Simulation summary

Compound & Symmetry & System & Functional & Remark & Result \\
\hline
Sc₂Se & Pnma & - & GGA-PBEsol & - & density of states within about 0.4 eV of the Fermi energy 0.912 states/eV per atom \\
AuSn3Sb & P21/c & - & r2SCAN+rVV10 & - & density of states within about 0.4 eV of the Fermi energy 0.375 states/eV per atom \\
HfN₄Sc₄ & R3̄m & - & GGA-PBEsol & - & density of states within about 0.4 eV of the Fermi energy 0.341 states/eV per atom \\
GeMnRhRu & F4̄3m & - & GGA-PBEsol & - & density of states within about 0.4 eV of the Fermi energy 0.545 states/eV per atom; spin polarisation of the electronic states near the Fermi level 86.71 %; largest atomic spin magnetic moment 3.311 μB \\
Ir3PtGe4 & Pm & Al substituting for Ge (next to 4 Ir and 2 Pt), 1 in 16 & r²SCAN & - & density of states within about 0.4 eV of the Fermi energy 0.369 states/eV per atom \\
GeSi₁₅ & R3 & - & GGA-PBEsol & doubtful & density of states within about 0.4 eV of the Fermi energy 0.172 states/eV per atom \\
AlPdRhZn & P4mm & point defect Ag(Rh), substituted fraction x = 1/8 & HSE & - & density of states within about 0.4 eV of the Fermi energy 0.274 states/eV per atom \\
Ba6RhPd & C2/m & - & TM & - & density of states within about 0.4 eV of the Fermi energy 0.815 states/eV per atom \\
Ti2CoCu & P4mm & - & r²SCAN & - & density of states within about 0.4 eV of the Fermi energy 0.712 states/eV per atom; spin polarisation of the electronic states near the Fermi level -15.53 %; largest atomic spin magnetic moment 1.699 μB \\
C11b PdTi₂ & - & - & GGA-PBEsol & - & density of states within about 0.4 eV of the Fermi energy 0.765 states/eV per atom \\
AlBa₂In₄Mg₃ & P4̄m2 & point defect Cd(In) (site 3 of 3), substituted fraction x = 1/16 & r2SCAN+rVV10+SOC & - & density of states within about 0.4 eV of the Fermi energy 0.424 states/eV per atom \\
NbWS3Se & Pm & - & r2SCAN+D3(BJ) & - & density of states within about 0.4 eV of the Fermi energy 0.406 states/eV per atom \\